{"compound": "AlGa3P4", "space_group": "P-43m", "method": "PBE+D3(BJ)", "volume per atom [Å3/atom]": 20.5}
{"compound": "Ga5P4Sb", "space_group": "I-4m2, no. 119", "method": "LDA", "direction-averaged hole mass mh (harmonic mean) [m_0]": 0.165}
{"compound": "CdAl2 (100)", "space_group": "I4/mmm, no. 139", "system": "10.6 Å thick film", "method": "PBE", "workfunction [eV]": 4.02}
{"compound": "Sb2Ge3O9", "space_group": "P6_3/m, no. 176", "system": "freestanding sheet, thickness of 2 layers", "method": "LDA", "E_vac − E_VBM [eV]": 5.72}
{"compound": "Al2GaInN4", "space_group": "P-42m, no. 111", "system": "neutral Ga_In center, 32-atom supercell, referenced to the pure elements", "method": "PBEsol", "E_form [eV]": -1.46}
{"compound": "MoNb (110)", "space_group": "I4_1/amd, no. 141", "system": "4.5 Å thick film", "method": "LDA", "surface energy [J/m2]": 2.90}
{"compound": "ZnSiN2", "space_group": "R3m", "system": "(11-20) surface, 6.1 Å film", "method": "PBE+D3(BJ)", "EA [eV]": 4.13}
{"compound": "SO3", "space_group": "R-3c", "method": "PBE", "mass per unit volume [g/cc]": 4.104, "mean distance to the closest neighbouring atom [Å]": 1.699, "unit-cell parameter a [Å]": 4.421, "c [Å]": 11.48, "mean bond length at the S site for 6-fold coordination [Å]": 1.699, "measured": "SO3 (phase not stated): density = 2.29 g/cm³ (298 K)"}
{"compound": "CsSbO2", "space_group": "C2/c", "method": "HSE06@PBE", "calculated bandgap [eV]": 3.44}
{"compound": "CsKS", "space_group": "F-43m", "method": "PBE+D3(BJ)", "remark": "doubtful: it includes the strain energy of another functional's geometry", "ΔEf [eV atom⁻¹]": -1.12}
{"compound": "TaWO4", "space_group": "P-42_1m, no. 113", "system": "neutral Va_Ta center, 24-atom supercell, referenced to the pure elements", "method": "r2SCAN", "E_form [eV]": 3.33}
{"compound": "SnSi", "space_group": "I-4m2, no. 119", "method": "GFN1-xTB (tight binding)", "volume per atom [Å3/atom]": 18.9}
{"compound": "WSiC2 (11-20)", "space_group": "R3m, no. 160", "system": "6.2 Å thick film", "method": "r2SCAN", "EA [eV]": 4.57}
{"compound": "BeSiP2", "space_group": "R3m, no. 160", "method": "HSE06@PBE", "calculated lowest direct bandgap [eV]": 2.231}
{"compound": "Zn2Cd3S3Se2", "space_group": "Cm, no. 8", "system": "Bi_S center (next to 1 Cd and 3 Zn), substituted fraction x = 1/9", "method": "MACE-MPA-0 (machine-learned potential)", "substitution energy E_sub [eV]": 2.33}
{"compound": "low quartz (silica)", "system": "(0001) face, 10.9 Å thick film", "method": "PBEsol+D3(BJ)", "EA [eV]": 4.48, "measured": "SiO2 (amorphous): electron affinity = 0.9 eV (300 K, approximate)"}
{"compound": "tetragonal rutile tin dioxide", "system": "neutral Va_O center, supercell of 24 atoms, under tin-rich conditions", "method": "PBEsol", "E_form [eV]": 1.49}
{"compound": "carbon (C)", "space_group": "R-3, no. 148", "system": "(10-11) face, 7.1 Å thick hydrogen-passivated film", "method": "PBE", "remark": "doubtful: it includes the strain energy of another functional's geometry", "γ (relative to bulk and molecular H2) [J/m2]": -1.606}
{"compound": "Nb2VTaO10", "space_group": "Pm, no. 6", "method": "PBE", "mean bond length at the Ta site for 5-fold coordination [Å]": 1.937, "mean bond length at the V site for 5-fold coordination [Å]": 1.836}
{"compound": "ZnCdO2", "space_group": "P4/mmm", "method": "PBE+D4", "volume per atom [Å3/atom]": 11.9}
{"compound": "γ-molybdenum monocarbide", "space_group": "P-6m2, no. 187", "method": "PBE", "electronic density of states near the Fermi level (within about 0.2 eV) [states/eV per atom]": 0.213, "mean Fermi velocity ⟨vF⟩ [10⁵ m/s]": 5.598}
{"compound": "W6Ta (010)", "space_group": "Fmmm, no. 69", "system": "9.0 Å thick film", "method": "EAM (force field)", "surface energy [J/m2]": 2.47}
{"compound": "TaSiC2", "space_group": "P6_3mc, no. 186", "system": "neutral Si_C center (3-fold site), 32 atoms/cell", "method": "PBE", "electronic density of states near the Fermi level (within about 0.4 eV) [states/eV per atom]": 0.355}
{"compound": "alpha-germanium selenide", "system": "neutral Ge_Se center, 32 atoms/cell", "method": "LDA", "calculated ε(lowest unoccupied) − ε(highest occupied) [eV]": 0.108}